First-principles data

SnLa2CaO6 (space group No. 148) by r²SCANh => static permittivity 27.0
TaTiHoO6 (space group No. 14) by r²SCANh => static permittivity 20.9 [experiment: TaTiHoO6 (euxenite, Pbcn): static permittivity 23.1 (ceramic, at microwave frequency)]
MgCuAgSiS4 (space group No. 7) by DFT-r2SCAN => static permittivity 7.8
Bi4Te5S (space group R-3m) by r²SCAN+rVV10 => static permittivity 70.0
V2Mg2CuO8 (space group No. 14) by r²SCAN+U, with HSE06's ε∞ => static permittivity 9.2
Nb2ZrZnO8 (space group No. 3) by DFT-HSE06 => static permittivity 31.7
calcite-type vanadium borate by r²SCAN+U, with HSE06's ε∞ => static permittivity 9.2
CrFe3Zn2O8 (space group No. 166) by r²SCAN+U, with HSE06's ε∞ => static permittivity 13.4
CdS2O3·2H2O (space group P21/c) by r²SCAN+D4 => static permittivity 7.4
TaHoCa2O6 (space group No. 14) by r²SCANh => static permittivity 30.0 [experiment: Ca(Ho0.5Ta0.5)O3 (alloy, perovskite, P21/c): static permittivity 28 (ceramic, microwave frequency)]
AgBiW2O8 (silver bismuth tungstate) (space group No. 12) by r²SCANh => static permittivity 37.3
InRbO (space group No. 12) by DFT-r2SCAN => static permittivity 9.9
WMg3O6 (space group No. 148) by r²SCAN+U => static permittivity 19.0
CdAlSbTe (space group Pca21) by r²SCANh => static permittivity 10.7
ScAsO3 (space group No. 62) by DFT-r2SCAN => static permittivity 20.6
Sc2Zr5O13 (space group R3) by DFT-r2SCAN => static permittivity 38.9
Na2TiNbSi2O8(PO4) (space group Cc) by PBE0 => static permittivity 12.0
InI7 (space group No. 2) by r²SCAN+rVV10 => static permittivity 14.1
CsV3O12Se2 (space group No. 173) by r²SCAN+U => static permittivity 11.5
alpha-SrSiO3 (space group C2/c) by r²SCANh => static permittivity 7.0 [experiment: static permittivity 7 (approximate value)]
Nb3Ba5O13 (space group No. 176) by DFT-PBEsol => static permittivity 11.1
Y5Gd3O12 (space group No. 1) by r²SCAN, with HSE06's ε∞ => static permittivity 13.1
Ga4Bi2O9 (space group No. 18) by DFT-r2SCAN => static permittivity 16.1
MnAsO4 (manganese(III) arsenate) (space group No. 14) by r²SCAN+U, with HSE06's ε∞ => static permittivity 9.6
Ti10SrK2O22 (space group No. 8) by r²SCANh => static permittivity 32.1
ordered Na0.5Li0.5O (space group No. 194) by r²SCANh => static permittivity 5.7
WZrO4 (space group No. 141) by r²SCAN+U, with HSE06's ε∞ => static permittivity 22.8
Fe3Li5Sb2O10 (space group No. 1) by r²SCAN+U, with HSE06's ε∞ => static permittivity 19.2
BeCa2Si2O7 (space group No. 113) by DFT-r2SCAN => static permittivity 8.3
orthorhombic lanthanum lutetium oxide by r²SCANh => static permittivity 30.7 [experiment: static permittivity 22 (perovskite, single crystal)]
MoScO4 (space group No. 13) by r²SCAN, with HSE06's ε∞ => static permittivity 51.0
InAg2BSe4 (space group No. 82) by r²SCANh => static permittivity 10.4